Calculated properties

We ran r2SCAN on r2SCAN+rVV10 geometries on a surface Ti atom (bonded to 5 N, and to O of the adsorbate; level with the adsorbate-free surface's top heavy atom; one of 2 alike) beside reacted HCOOH (split into CHO2 (on Ti) and H (on N)) on clean TiN(100) slab (adsorbed at an areal density of 0.86/nm²) (remark: other products may be lower) and found that its ground-state Bader charge of Ti is 1.91 e and its q_Bader(Ti) with the core hole (hole charge included) is 1.53 e.